DFT results

With r2SCAN+rVV10 shifted to the HSE06 gap, we obtain for ordered Cs0.5Rb0.5S (No. 62) a RI (long-wavelength limit) of 1.80, a high-frequency dielectric constant of 3.26, a refractive index at a wavelength of 589 nm of 1.85, a double refraction at long wavelengths of 0.191, a Δn at 589 nm of 0.215 and a V-number of 21.

Calculations on Sr2ScGaTe5 (Cmc21) with r2SCAN+rVV10 shifted to the HSE06 gap yield a RI (long-wavelength limit) of 2.88, a high-frequency dielectric constant of 8.28, a refractive index at a wavelength of 589 nm of 3.28, a double refraction at long wavelengths of 0.134, a Δn at 589 nm of 0.272 and a direct-transition absorption onset at α = 1 × 10⁴ cm⁻¹ of 1.35 eV.

With r2SCAN+rVV10 shifted to the HSE06 gap, we obtain for Ho3 Na4 Se8 Tm1 (No. 166) a RI (long-wavelength limit) of 2.37, a high-frequency dielectric constant of 5.60, a refractive index at a wavelength of 589 nm of 2.52, a double refraction at long wavelengths of 0.131, a Δn at 589 nm of 0.179 and a direct-transition absorption onset at α = 1 × 10⁴ cm⁻¹ of 3.63 eV.

Calculations on ZnTiV(PO4)3 (Cc) with r2SCAN+U shifted to the HSE06 gap yield a RI (long-wavelength limit) of 1.81, a high-frequency dielectric constant of 3.29, a refractive index at a wavelength of 589 nm of 1.88, a double refraction at long wavelengths of 0.067, a Δn at 589 nm of 0.105 and a direct-transition absorption onset at α = 1 × 10⁴ cm⁻¹ of 2.68 eV.

With r2SCAN shifted to the HSE06 gap, we obtain for O3 Sr1 Zr1 (No. 74) a RI (long-wavelength limit) of 1.98, a high-frequency dielectric constant of 3.93, a refractive index at a wavelength of 589 nm of 2.02, a double refraction at long wavelengths of 0.019, a Δn at 589 nm of 0.020 and a V-number of 38.

With r2SCAN+U shifted to the HSE06 gap, we obtain for Fe1 O6 P2 (No. 15) a RI (long-wavelength limit) of 1.64, a high-frequency dielectric constant of 2.70, a refractive index at a wavelength of 589 nm of 1.66, a double refraction at long wavelengths of 0.032, a Δn at 589 nm of 0.033 and a V-number of 64.

With r2SCAN shifted to the HSE06 gap, we obtain for Hf2 Mo1 O12 P2 (No. 60) a RI (long-wavelength limit) of 1.75, a high-frequency dielectric constant of 3.08, a refractive index at a wavelength of 589 nm of 1.78, a double refraction at long wavelengths of 0.016, a Δn at 589 nm of 0.020 and a V-number of 35.

With r2SCAN shifted to the HSE06 gap, we obtain for Ca11 In1 P9 (No. 45) a RI (long-wavelength limit) of 2.91, a high-frequency dielectric constant of 8.49, a refractive index at a wavelength of 589 nm of 3.43, a double refraction at long wavelengths of 0.077, a Δn at 589 nm of 0.089 and a direct-transition absorption onset at α = 1 × 10⁴ cm⁻¹ of 2.31 eV.

Calculations on Be1 Br3 Cs1 (No. 12) with r2SCAN+rVV10 shifted to the HSE06 gap yield a RI (long-wavelength limit) of 1.75, a high-frequency dielectric constant of 3.06, a refractive index at a wavelength of 589 nm of 1.78, a double refraction at long wavelengths of 0.026, a Δn at 589 nm of 0.028 and a V-number of 41.

Calculations on 3R-CuFeO2 with r2SCAN+U shifted to the HSE06 gap yield a RI (long-wavelength limit) of 2.58, a high-frequency dielectric constant of 6.67, a refractive index at a wavelength of 589 nm of 3.51, a double refraction at long wavelengths of 0.110, a Δn at 589 nm of 0.873 and a direct-transition absorption onset at α = 1 × 10⁴ cm⁻¹ of 1.89 eV.

Calculations on Co2P2O7 (P-1) with r2SCAN+U shifted to the HSE06 gap yield a RI (long-wavelength limit) of 1.73, a high-frequency dielectric constant of 2.98, a refractive index at a wavelength of 589 nm of 1.74, a double refraction at long wavelengths of 0.025, a Δn at 589 nm of 0.027 and a V-number of 59.

Calculations on F4 Mn1 Tl2 (No. 139) with r2SCAN+U shifted to the HSE06 gap yield a RI (long-wavelength limit) of 1.83, a high-frequency dielectric constant of 3.36, a refractive index at a wavelength of 589 nm of 1.87, a double refraction at long wavelengths of 0.013, a Δn at 589 nm of 0.017 and a V-number of 27.

Calculations on Cs2NaAmCl6 (Fm-3m) with r2SCAN+rVV10 shifted to the HSE06 gap yield a RI (long-wavelength limit) of 1.64, a high-frequency dielectric constant of 2.69, a refractive index at a wavelength of 589 nm of 1.66, a V-number of 39, a direct-transition absorption onset at α = 1 × 10⁴ cm⁻¹ of 3.11 eV and a theoretical onset–gap separation (E_onset − E_gap) of 0.10 eV.

Calculations on PrTeCl (P4/nmm) with r2SCAN+rVV10 shifted to the HSE06 gap yield a RI (long-wavelength limit) of 2.82, a high-frequency dielectric constant of 7.97, a refractive index at a wavelength of 589 nm of 3.10, a double refraction at long wavelengths of 0.216, a Δn at 589 nm of 0.298 and a direct-transition absorption onset at α = 1 × 10⁴ cm⁻¹ of 1.35 eV.

With r2SCAN+rVV10 shifted to the HSE06 gap, we obtain for Pr2(C2O4)3·6H2O (No. 14) a RI (long-wavelength limit) of 1.60, a high-frequency dielectric constant of 2.56, a refractive index at a wavelength of 589 nm of 1.62, a double refraction at long wavelengths of 0.112, a Δn at 589 nm of 0.119 and a V-number of 52.

Calculations on C9H14Br5Cu2N (No. 2) with r2SCAN+rVV10 shifted to the HSE06 gap yield a RI (long-wavelength limit) of 1.98, a high-frequency dielectric constant of 3.92, a refractive index at a wavelength of 589 nm of 1.63, a double refraction at long wavelengths of 0.569, a Δn at 589 nm of 1.178 and a direct-transition absorption onset at α = 1 × 10⁴ cm⁻¹ of 1.99 eV.